First-principles data

formula & space group & case & functional & result \\
\hline
tetragonal HfRh2Cu intermetallic & P4/mmm & - & HSE06 hybrid DFT & DOS within ~0.2 eV of EF 0.458 states/eV per atom; mean magnitude of the group velocity on the Fermi surface 5.002 10⁵ m/s; Hill-averaged shear modulus GH 92.01 GPa; Hill-averaged Young's modulus 240.0 GPa; stiffness matrix element C11 293.1 GPa; stiffness matrix element C12 141.4 GPa \\
orthorhombic Ir2Rh intermetallic & Immm & - & HSE06 hybrid DFT & DOS within ~0.2 eV of EF 0.701 states/eV per atom; mean magnitude of the group velocity on the Fermi surface 6.744 10⁵ m/s \\
tetragonal Ir2PtNi intermetallic & I-4m2 & - & BEEF-vdW & DOS within ~0.2 eV of EF 1.270 states/eV per atom; mean magnitude of the group velocity on the Fermi surface 3.174 10⁵ m/s \\
ScGaAl & Pmma & - & DFT (PBEsol) & DOS within ~0.2 eV of EF 0.384 states/eV per atom; Hill-averaged shear modulus GH 65.00 GPa; Hill-averaged Young's modulus 157.1 GPa; Poisson's ratio (Voigt–Reuss–Hill average) 0.209; longitudinal wave speed cL in a polycrystal 6.272 km/s; S-wave velocity of the polycrystalline material 3.805 km/s \\
orthorhombic CoSe2 & Pnnm & - & DFT-LDA & DOS within ~0.2 eV of EF 0.822 states/eV per atom \\
Y4Zr & I4/m & - & HSE06 hybrid DFT & DOS within ~0.2 eV of EF 1.028 states/eV per atom \\
CdNbNi2 & P4/mmm & - & DFT (PBEsol) & DOS within ~0.2 eV of EF 0.696 states/eV per atom; Hill-averaged shear modulus GH 56.21 GPa; Hill-averaged Young's modulus 151.2 GPa; stiffness matrix element C11 217.7 GPa; stiffness matrix element C12 121.9 GPa; stiffness matrix element C13 145.0 GPa \\
orthorhombic Au5Cu intermetallic & Pmmm & - & vdW-DF-cx & DOS within ~0.2 eV of EF 0.284 states/eV per atom \\
tetragonal IrRh2Pt intermetallic & I4/mmm & - & HSE06 hybrid DFT & DOS within ~0.2 eV of EF 0.851 states/eV per atom; mean magnitude of the group velocity on the Fermi surface 5.699 10⁵ m/s \\
Ca3Ni2O5 & Immm & - & r2SCAN meta-GGA & DOS within ~0.2 eV of EF 0.236 states/eV per atom; largest local spin magnetic moment μ_spin 0.000 μ_B \\
cubic YZrIn2 intermetallic & Fm-3m & - & PBEsol+SOC & DOS within ~0.2 eV of EF 1.250 states/eV per atom \\
tetragonal LaPtBi2 intermetallic & P4/nmm & - & rev-vdW-DF2 & DOS within ~0.2 eV of EF 0.704 states/eV per atom \\
tetragonal Ni5SiAs & P4/mmm & - & HSEsol & DOS within ~0.2 eV of EF 0.371 states/eV per atom \\
tetragonal SrRhCoP2 (strontium rhodium cobalt phosphide) & I-4m2 & - & r2SCAN meta-GGA & DOS within ~0.2 eV of EF 0.714 states/eV per atom \\
Ti2VB2 & P4/mbm & - & HSE06 hybrid DFT & DOS within ~0.2 eV of EF 0.628 states/eV per atom \\
rhombohedral GeSbTe3 & R3m & - & DFT-LDA & DOS within ~0.2 eV of EF 0.547 states/eV per atom \\
tetragonal Ni2CuTi intermetallic & I4/mmm & - & rev-vdW-DF2 & DOS within ~0.2 eV of EF 0.470 states/eV per atom; mean magnitude of the group velocity on the Fermi surface 3.767 10⁵ m/s \\
orthorhombic TiCoCuAl intermetallic & Pmmm & - & HISS & DOS within ~0.2 eV of EF 0.433 states/eV per atom; mean magnitude of the group velocity on the Fermi surface 5.002 10⁵ m/s \\
hexagonal BAs & P6_3/mmc & - & WC & DOS within ~0.2 eV of EF 0.317 states/eV per atom; mean magnitude of the group velocity on the Fermi surface 11.36 10⁵ m/s \\
1T-PdSe2 & P-3m1 & +1% uniaxial strain along [0001] & DFT-LDA & DOS within ~0.2 eV of EF 0.410 states/eV per atom; mean magnitude of the group velocity on the Fermi surface 5.891 10⁵ m/s; E(ε) − E(0) 0.416 meV atom⁻¹; σ_uniaxial (tensile > 0) 0.691 GPa \\
monoclinic ordered La3As1.5P0.5 & Cm & - & AM05 & DOS within ~0.2 eV of EF 0.883 states/eV per atom \\
tetragonal ordered Ba2Mg0.5Cd0.5 & P4/mmm & - & r2SCAN meta-GGA & DOS within ~0.2 eV of EF 0.988 states/eV per atom \\
infinite-layer SrCuO2 & P4/mmm & - & OFR2 & DOS within ~0.2 eV of EF 0.176 states/eV per atom; mean magnitude of the group velocity on the Fermi surface 6.843 10⁵ m/s \\
Rh2PtAl & P4/mmm & - & r2SCAN meta-GGA & DOS within ~0.2 eV of EF 0.713 states/eV per atom; mean magnitude of the group velocity on the Fermi surface 4.751 10⁵ m/s; Drude plasma energy ħω_p averaged over directions 6.098 eV; in-plane Drude plasma frequency 5.951 eV; Drude plasma energy ħω_p along the c axis 6.381 eV; directionally averaged resistivity–mean free path product 7.656 10⁻¹⁶ Ω m² \\
Ru3Al5 & Amm2 & - & HSE06 hybrid DFT & DOS within ~0.2 eV of EF 0.449 states/eV per atom \\
monoclinic W2TiCN2 & Cm & - & BEEF-vdW & DOS within ~0.2 eV of EF 0.103 states/eV per atom \\
tetragonal ScRhPd2 intermetallic & P4/mmm & - & MS-B86bl & DOS within ~0.2 eV of EF 0.987 states/eV per atom; mean magnitude of the group velocity on the Fermi surface 3.498 10⁵ m/s \\
trigonal Ga3InN3As & P3m1 & - & DFT-LDA & DOS within ~0.2 eV of EF 0.115 states/eV per atom \\
cubic Laves phase Ni2Gd & - & - & r2SCAN meta-GGA & DOS within ~0.2 eV of EF 0.463 states/eV per atom; largest local spin magnetic moment μ_spin 7.089 μ_B \\
Zr3Ge & Pm-3m & - & r2SCAN+rVV10 & DOS within ~0.2 eV of EF 0.958 states/eV per atom; mean magnitude of the group velocity on the Fermi surface 3.813 10⁵ m/s \\
rhombohedral Sc2SnTe (scandium tin telluride) & R3m & - & r2SCAN meta-GGA & DOS within ~0.2 eV of EF 0.270 states/eV per atom; mean magnitude of the group velocity on the Fermi surface 3.642 10⁵ m/s; Drude plasma energy ħω_p averaged over directions 2.031 eV; in-plane Drude plasma frequency 1.882 eV; Drude plasma energy ħω_p along the c axis 2.301 eV; directionally averaged resistivity–mean free path product 55.34 10⁻¹⁶ Ω m² \\
tetragonal SnCdGe2P4 & I-4 & on the lattice of CdZnGe2P4 & HLE17 & DOS within ~0.2 eV of EF 0.525 states/eV per atom \\